When Ta substituting for Zr in ZrIr2In (P4/mmm) (1 in 8) is calculated with r2SCAN+SOC, the density of states N(E) averaged over approximately E_F ± 0.4 eV is 0.391 states/eV per atom. We ran DFT (r2SCAN) on Nb5Ta6 (C2/m, #12) and found that its density of states N(E) averaged over approximately E_F ± 0.4 eV is 1.300 states/eV per atom. When Ge substituting for Sn (site 2 of 3) in La2Pt3AgSn4 (P-4m2) (1 in 16) is calculated with MS-PBEl, the density of states N(E) averaged over approximately E_F ± 0.4 eV is 0.443 states/eV per atom. When a neutral interstitial hydrogen atom (H_{i}) in S8Sn2TiW (C2/m, #12) (calculated in a cell of 24 atoms) is calculated with DFT (PBEsol), the density of states N(E) averaged over approximately E_F ± 0.4 eV is 0.392 states/eV per atom. When Nb5Se4 (I4/m, #87) is calculated with HISS, the density of states N(E) averaged over approximately E_F ± 0.4 eV is 0.370 states/eV per atom. When Zr4NiSi4 (C2/m) is calculated with hybrid DFT (HSE06) (remark: doubtful: the average over energy may be far from the value at the Fermi level itself, and can even change the other way), the density of states N(E) averaged over approximately E_F ± 0.4 eV is 0.377 states/eV per atom. We ran r2SCAN+rVV10 on a substitutional platinum impurity at the gold site (Pt_{Au}) (next to 4 Al, 1 Au and 5 Mn) in AlAu3Mn2 (P4mm, #99) (substituted fraction x = 1/12) and found that its density of states N(E) averaged over approximately E_F ± 0.4 eV is 0.284 states/eV per atom, its spin polarization near the Fermi level is -2.47 %, its net spin magnetisation per cell is 34.49 Bohr magnetons and its largest atomic spin magnetic moment is 4.266 Bohr magnetons. We ran MGGAC on As8HfTi3W4 (Cm, #8) and found that its density of states N(E) averaged over approximately E_F ± 0.4 eV is 0.386 states/eV per atom. We ran hybrid DFT (HSE06) on BiFe2O6Sn (R3, #146) (remark: not the ground state) and found that its density of states N(E) averaged over approximately E_F ± 0.4 eV is 0.039 states/eV per atom, its spin polarization near the Fermi level is -100 % and its largest atomic spin magnetic moment is 4.122 Bohr magnetons. When N7Nb2Ti3W2 (P3m1, #156) is calculated with MN15-L, the density of states N(E) averaged over approximately E_F ± 0.4 eV is 0.347 states/eV per atom. We ran DFT (r2SCAN) on a substitutional zinc impurity at the aluminum site (Zn_{Al}) in Ag5Al (Pmmn, #59) (substituted fraction x = 1/4) and found that its density of states N(E) averaged over approximately E_F ± 0.4 eV is 0.278 states/eV per atom. When a neutral vacancy on the titanium sublattice (V_{Ti}) in C49-Si2Ti (calculated in a cell of 30 atoms) is calculated with DFT (LDA), the density of states N(E) averaged over approximately E_F ± 0.4 eV is 0.289 states/eV per atom. When GaMoNi14 (P4/mmm, #123) is calculated with OFR2, the density of states N(E) averaged over approximately E_F ± 0.4 eV is 1.234 states/eV per atom, the spin polarization near the Fermi level is -42.29 % and the largest atomic spin magnetic moment is 0.761 Bohr magnetons. When BiTe3Y4 (Cmmm, #65) is calculated with DFT (r2SCAN), the density of states N(E) averaged over approximately E_F ± 0.4 eV is 0.501 states/eV per atom, the modulus of rigidity (Hill average) is 30.31 GPa, the Hill-averaged Young's modulus is 78.47 GPa, the isotropic Poisson ratio (VRH) is 0.294, the polycrystalline longitudinal sound velocity is 3.974 km s⁻¹ and the polycrystalline transverse sound velocity is 2.146 km s⁻¹. When a substitutional tungsten impurity at the zirconium site (W_{Zr}) in AuNi2Zr2 (P4/mbm, #127) (substituted fraction x = 1/12) is calculated with WC, the density of states N(E) averaged over approximately E_F ± 0.4 eV is 0.733 states/eV per atom. When a substitutional copper impurity at the platinum site (Cu_{Pt}) in AgPd6Pt (P4/mmm, #123) (substituted fraction x = 1/4) is calculated with DFT (PBEsol), the density of states N(E) averaged over approximately E_F ± 0.4 eV is 1.397 states/eV per atom. When Ru6TaTi4W (Imm2, #44) is calculated with hybrid DFT (HSE06), the density of states N(E) averaged over approximately E_F ± 0.4 eV is 0.432 states/eV per atom and the mixing enthalpy with respect to Immm Ta5WRu6 and Immm Ti5WRu6 is 31.48 meV atom⁻¹. When neutral antisite silicon on the antimony sublattice (Si_{Sb}) in Sb2SiZr6 (P31m, #157) (calculated in a cell of 27 atoms) is calculated with HSEsol (remark: doubtful: the average over energy may be far from the value at the Fermi level itself, and can even change the other way), the density of states N(E) averaged over approximately E_F ± 0.4 eV is 0.305 states/eV per atom. When a neutral vacancy on the strontium sublattice (V_{Sr}) in Sb3SrZn3 (R-3, #148) (calculated in a cell of 28 atoms) is calculated with optB88-vdW, the density of states N(E) averaged over approximately E_F ± 0.4 eV is 0.467 states/eV per atom. We ran rVV10 on a neutral interstitial hydrogen atom (H_{i}) in Al6PtSr (P4/mmm, #123) (calculated in a cell of 32 atoms) and found that its density of states N(E) averaged over approximately E_F ± 0.4 eV is 0.282 states/eV per atom. When Pb substituting for Y in YScCS (R3m) (1 in 13) is calculated with DFT (PBEsol), the density of states N(E) averaged over approximately E_F ± 0.4 eV is 0.140 states/eV per atom. When Zn substituting for In in MgZr2In (P4/mmm) (1 in 8) is calculated with DFT (PBEsol), the density of states N(E) averaged over approximately E_F ± 0.4 eV is 0.825 states/eV per atom. When a neutral vacancy on the zirconium sublattice (V_{Zr}) (13-fold site) in Co7Ge3Si3Zr4 (R3m, #160) (calculated in a cell of 34 atoms) is calculated with DFT (PBEsol) (remark: doubtful: the average over energy may be far from the value at the Fermi level itself, and can even change the other way), the density of states N(E) averaged over approximately E_F ± 0.4 eV is 0.536 states/eV per atom. We ran DFT (PBEsol) on a neutral vacancy on the copper sublattice (V_{Cu}) (site 2 of 2) in Cu3S4Ti (I-42m, #121) (calculated in a cell of 32 atoms) and found that its density of states N(E) averaged over approximately E_F ± 0.4 eV is 0.750 states/eV per atom.